DFT results

Task: estimate the transition-state theory on r2SCAN+rVV10 result for an isolated Cu adatom on Cu(111) with 0.25 ML of In substituted into the surface layer (remark: not checked against measurements; the added element's arrangement is assumed; the prefactor is assumed, and may be tenfold off).
Answer: rate per path of the adatom exchange mechanism with a surface-layer atom at 25 °C 0.0090 s⁻¹, rate per path of the adatom exchange mechanism with a surface-layer atom at 100 °C 7.4 s⁻¹, rate per path of the adatom exchange mechanism with a surface-layer atom at 250 °C 16000 s⁻¹ and rate per path of the adatom exchange mechanism with a surface-layer atom at 400 °C 1.1e+06 s⁻¹